{"formula": "Rb4IBr3F4", "sg": "Amm2", "xc": "r2SCAN-L", "remark": "doubtful: it includes the strain energy of another functional's geometry", "mixing enthalpy with respect to I4/mmm RbIF and I4/mmm RbBrF [meV per atom]": -3.896}
{"formula": "Rb2IBrF2", "sg": "Cmcm", "xc": "r2SCAN-L", "remark": "doubtful: it includes the strain energy of another functional's geometry", "mixing enthalpy with respect to I4/mmm RbIF and I4/mmm RbBrF [meV per atom]": -12.51}